Calculated properties

crystal, symmetry, case, functional, remark, ¹⁷⁷Hf A-tensor eigenvalue of smallest magnitude [MHz], intermediate-magnitude principal value of the ¹⁷⁷Hf hyperfine tensor [MHz], largest-magnitude principal value of the ¹⁷⁷Hf hyperfine tensor [MHz]
monoclinic hafnium dioxide, No. 14, "C-on-O substitution (CO), charge +3, spin 1/2, on the O site with 3 Hf at a mean 2.08 Å, about C1 symmetry, nucleus: Hf with 6 O at 2.02 to 2.28 Å and 1 C at 2.45 Å, 2.45 Å from the atom with the most spin", hybrid DFT (HSE06), the isotropic part lacks core polarization, 53.9, 54.1, 74.5
ordered Hf0.5Zr0.5O2, No. 7, "Al-on-Hf substitution neighboring a vacancy on the O sublattice (AlHf–VO), polar orthorhombic phase, Hf and Zr in alternate (001) planes, charge 0, spin 1/2, on the O site with 2 Hf and 2 Zr at a mean 2.19 Å, about C1 symmetry, nucleus: Hf with 6 O at 2.03 to 2.21 Å, with the most spin", hybrid DFT (HSE06), hardly checked against measurements for such a metal; the isotropic part lacks core polarization, 112, 119, 146